* ordered GaSb0.25As0.75 [P-43m, cubic]: DFT-PBEsol (remark: doubtful: the k-mesh, or the interpolation on it, may be too coarse) empirical Vickers hardness estimate 3.625 GPa, polycrystalline longitudinal sound velocity 4.163 km/s, speed of sound (shear waves, polycrystal) 2.114 km/s, elastic Debye temperature θ_D 244.0 K